We ran r2SCAN on polar o-HfO2 with 3.12% of the cations replaced by Ba and 1.56% of the O sites left vacant as compensation ((111)-oriented film at -2% biaxial strain, single Hf31BaO63 special quasirandom structure, lowest unconstrained polarization-switching path found for 32 formula units) (remark: not checked against measurements) and found that its ferroelectric switching barrier is 28.7 meV per formula unit.
When atomic H adsorbed on bare Ru(0001) (coverage 0.99 per nm²) is calculated with r2SCAN+rVV10, the Q_Bader(adsorbate), net is -0.29 e, the change in surface work function due to the adsorbate is 0.00 eV and the size of the Hirshfeld-partitioned spin moment on the adsorbed species is 0.00 μ_B.
We ran PBEsol + transition-state theory with r2SCAN vibrations on aluminum-on-platinum-site plus platinum monovacancy pair in Al3 Pt2 [P-3m1, #164] (remark: the same calculation in r2SCAN missed its lab check on diffusion in compounds; a lower path may exist) and found that its log₁₀ of the defect's own diffusivity parallel to c (cm²/s, not multiplied by defect concentration) at 300 °C is -29.8.
We ran PBE0-D3(BJ) on the gas-phase reaction VO(OiPr)3 → VO(OH)(OiPr)2 + propene (remark: not checked against measurements) and found that its ΔH(298 K) of reaction is 84.0 kJ mol⁻¹ and its reaction entropy at 298 K and 1 bar is 197 J/(mol K).
When the reaction of H3PO4 with Si(OH)3–OSi(OH)3 (model compound for SiO2) that cleaves the Si–O linkage in aqueous solution (3 added explicit waters, c(etchant) = 1 mol/L, associative path instead of the lowest path located) is calculated with ωB97M-V/SMD//B3LYP-D4 (remark: this method missed its lab check), the free energy of activation ΔG_act (25 °C, max. rise from reactants or any prior minimum) is 77.4 kJ mol⁻¹.
We ran r2SCAN-D4//ωB97X-D3(BJ) on the gas-phase dissociative electron attachment e⁻ + SiHEt2 → SiHEt⁻ + C2H5 (remark: not checked against measurements) and found that its minimum energy thermochemically required for the reaction at 0 K is 1.61 eV.
We ran r2SCAN+rVV10 on the reaction Br* + H* → HBr (ligand's removal by adsorbed hydrogen; following HBr → Br* + H*) on bare W(110) (1.13 nm² cell) (remark: not checked against measurements; no saddle was found) and found that its ΔE‡ is 3.29 eV.
We ran HSE06 ΔSCF on r2SCAN+rVV10 geometries on an I atom (in HfI3; bonded to Hf; accepting an H bond from O; one of 3 alike) of the adsorbed product of the step O-H* + HfI4 → O-HfI3* + HI on α-cristobalite SiO2(101) with 4.9 single silanols per nm² (coverage 0.61 per nm²) (remark: its lab check passed, but had no case like this; the product may have lower forms) and found that its binding energy Eb of the iodine 3d5/2 level with respect to the vacuum level of the surface without adsorbates (calibrated to one measured line) is 625.35 eV.
When ZrBe2 [P6/mmm] is calculated with HSE06 (remark: not checked against measurements; the lattice has imaginary phonons at 295 K in one or more functionals), the ρλ along the a axis at constant λ is 12.0 ×10⁻¹⁶ Ω m², the product of bulk resistivity and electron mean free path for current along c, with constant mean free path is 7.12 ×10⁻¹⁶ Ω m² and the product of bulk resistivity and electron mean free path, averaged over current directions, with constant mean free path is 9.76 ×10⁻¹⁶ Ω m².
When the gas-phase reaction Ba(OEt)2 → Ba(OEt) + OEt is calculated with ωB97M(2)//PBE0-D3(BJ) (remark: not checked against measurements), the DH_298 (bond dissociation enthalpy) is 378.5 kJ mol⁻¹.
When the reaction SiCl3F* → SiCl3* + F* on Si-terminated NiSi2(111) is calculated with harmonic transition-state theory on rev-vdW-DF2 (remark: this method missed its lab check on barriers; only an estimate, as no saddle converged), the base-10 logarithm of the forward reaction rate constant in s⁻¹ at 200 °C is 3.7, the base-10 logarithm of the forward reaction rate constant in s⁻¹ at 300 °C is 5.2, the base-10 logarithm of the forward reaction rate constant in s⁻¹ at 400 °C is 6.2, the log10 of the reverse rate constant in s⁻¹ at 300 °C, per site at unit coverages is -1.8 and the log10 of the reactive uptake coefficient per gas-surface collision at T = 300 °C is -7.9.
We ran r2SCAN on polar orthorhombic (Pca21) HfO2 with La on 6.25% of the cation sites and Nb on 6.25% of the cation sites (zero stress, single Hf28La2Nb2O64 SQS cell, homogeneous polarization switching with polar and spacer layers interchanged) (remark: not checked against measurements) and found that its energy difference between the reversed and initial states at fixed dopant positions is -2.7 meV per formula unit and its ½ΔP on switching, c-axis component is 50.1 μC/cm².